{"compound": "orthorhombic Zr(CN2)2", "space_group": "Pbcn", "method": "r2SCAN+D4", "lowest optic-mode frequency ω_opt,min [1/cm]": 64, "top of the phonon spectrum at Γ with the LO–TO correction applied [1/cm]": 2299, "combined spectral width of the hyperbolic regions [1/cm]": 465, "lowest IR-active phonon frequency [1/cm]": 121}
{"compound": "half-Heusler PrNiBi", "method": "r2SCAN+rVV10", "lowest optic-mode frequency ω_opt,min [1/cm]": 130, "lowest IR-active phonon frequency [1/cm]": 130, "width of the negative-permittivity region between 30 and 330 cm⁻¹ [1/cm]": 10}